Calculations on an O atom (neighbours Ga at 1.85 Å (which has 4 O), Zn at 2.06 Å (5 O), In at 2.18 Å (5 O); 1.74 Å from the defect) at an O vacancy (charge +2; the missing O was bonded to 2 In and 2 Zn; nearest metals In at 2.0 Å, Zn at 2.5 Å, In at 2.6 Å, Zn at 3.1 Å and Zn at 3.3 Å) in amorphous InGaZnO4 of low density (5.53 g/cm³) with r2SCAN (remark: such values missed their lab check; a learned potential made the glass; includes a lasting rearrangement of the glass) yield a quadrupole coupling C_Q of ¹⁷O of -4.16 MHz and a field-gradient asymmetry η of 0.55.
With HSE06, we obtain for the point defect C_Si in α-quartz silica (μ_tot(q = -1) = 1 μB, μ_tot(q = -2) = 0 μB) (remark: it has rearranged away from the named sites; one charge is never the lowest (negative U); the same atoms are lower as another defect) a transition level above valence band (-1/-2) of 7.35 eV and a transition level below conduction band (-1/-2) of 0.47 eV.
With HSE06 on r2SCAN+rVV10 geometries, we obtain for Pca2₁ HfO2 with an uncompensated oxygen-vacancy concentration of 1.56% of the O sublattice (unclamped Hf32O63 supercell, homogeneous polarization inversion via centrosymmetric Pbcm, O shifting across the cation planes) (remark: not checked against measurements) a switching barrier of 191.7 meV per formula unit.
Calculations on Al(CH3CH(CH3)O)(CH3)* → Al(CH3)* + CH3CH(CH3)O* on the Al-terminated Al3Ti(110) surface with optB88-vdW//rev-vdW-DF2 (remark: the same calculation in rev-vdW-DF2 missed its lab check; the saddle has no imaginary mode on a rigid slab) yield an activation barrier from the adsorbed reactant of 0.55 eV.
With rev-vdW-DF2, we obtain for CH3O overlayer on Ni(111) (lateral cell area: 0.85 nm²) a work function (9.4 per nm²) of 3.27 eV, a mean Bader charge per adsorbate (9.4 per nm²) of -0.54 e, a work function (10.6 per nm²) of 3.62 eV and a mean Bader charge per adsorbate (10.6 per nm²) of -0.53 e.
Calculations on gaseous NiOF (name: fluorooxonickel) with ωB97X-D3(BJ) yield a Ni-O distance of 1.604 Å, a Ni-F distance of 1.735 Å and a F-Ni-O angle of 180 degrees.
With r2SCAN+rVV10, we obtain for the removal of one surface atom as Ni(g) on S-covered NiAl(110) at a coverage of 1.1 S atoms/nm², starting from the clean surface (A = 0.92 nm² per surface cell) (remark: not checked against measurements; an upper bound) a removal energy (at the easiest site found, with any ligands taken from the surface) of 5.73 eV.
Calculations on an unsupported (110) film with a thickness of 1.24 nm, made of ruthenium monosilicide in Pm-3m, No. 221 (6 atomic layers thick, [001] transport at 300 K, states projected onto atom-centered spheres) with r2SCAN yield a share of the ballistic conductance (layer 1 from the top, Ru/Si) of 26.2 %, a share of the ballistic conductance (layer 2 from the top, Ru/Si) of 11.6 % and a share of the ballistic conductance (layer 3 from the top, Ru/Si) of 12.1 %.